Simulation summary

formula & symmetry & method & ΔE$_f$ [eV atom⁻¹] & measured \\
\hline
hexagonal TlNbTe$_2$ & P-6m2, No. 187 & optB88-vdW & -0.34 & - \\
MgPtSn & F-43m & DFT (r2SCAN) & -0.73 & - \\
CsHBr4 & Cm & DFT (r2SCAN) & -0.82 & - \\
triclinic CuSeCl$_7$ & P1, No. 1 & DFT (r2SCAN) & -0.46 & - \\
rhombohedral ZnIn$_2$S$_4$ & - & optB86b-vdW & -0.61 & - \\
tetragonal InTiTaO$_6$ & P4$_2$, No. 77 & DFT (r2SCAN) & -2.82 & - \\
tetragonal SrAuH & P4/nmm, No. 129 & hybrid DFT (HSE06) & -0.56 & - \\
tetragonal LiScMg$_2$Si$_2$ & P-4m2, No. 115 & r2SCAN+rVV10 & -0.33 & - \\
orthorhombic Rb$_2$SbClF$_4$ & Cmcm, No. 63 & DFT (r2SCAN) & -2.55 & - \\
DyZnSn & P63/mmc & DFT (r2SCAN) & -0.68 & - \\
Bf-TiB & - & DFT (r2SCAN) & -0.89 & TiB (Pnma): formation enthalpy -160.25 kJ/mol, or -0.83044 eV/atom (298 K) \\
LiAlF4 & C2221 & DFT (r2SCAN) & -3.63 & - \\